Computed values

We ran HSE06 on r2SCAN geometries on a Ga atom (neighbours O at 1.83, 1.85 and 1.90 Å; nearest metal Zn at 2.87 Å; 1.69 Å from the defect) with the most spin in its sphere at an O vacancy (charge +1; the missing O was bonded to 1 In, 1 Ga and 1 Zn; nearest metals Ga at 1.7 Å, Zn at 1.9 Å, In at 2.3 Å, Ga at 2.8 Å and Ga at 3.3 Å) in low-density a-InGaZnO4 model with ρ = 5.53 g·cm⁻³ (remark: not checked against measurements; a learned potential made the glass; this method's Ga and In couplings were 30 to 70% too small in two measured radicals; the isotropic part lacks core polarization; this form is never the stable one in HSE06) and found that its a_iso for ⁶⁹Ga is 1640 MHz, its principal ⁶⁹Ga hyperfine coupling constant of smallest magnitude is 1571 MHz, its intermediate-magnitude principal component of the gallium-69 hyperfine interaction is 1573 MHz and its principal ⁶⁹Ga hyperfine coupling constant of largest magnitude is 1777 MHz.
When a Zr atom (in Cl3Zr; bonded to 3 Cl, and to 2 O of the surface) of the adsorbed product of the step O-SiMe3* + ZrCl4 → O-ZrCl3* + SiMe3Cl (earlier: SiMe3(NMe2) binds at O-H and loses NMe2 as HNMe2) on OH-terminated α-cristobalite SiO2(101) bearing 4.9 single Si–OH groups per square nanometer (coverage 0.61 × 10¹⁴ cm⁻²) is calculated with r2SCAN+rVV10 (remark: the product may have lower forms), the shortest Zr–Cl bond is 2.35 Å, the length of the longest zirconium–chlorine bond is 2.41 Å, the minimum Zr–O bond distance to the substrate is 1.93 Å, the length of the longest bond from zirconium to surface oxygen is 2.38 Å and the height h above the top non-H atom of the adsorbate-free slab is 1.2 Å.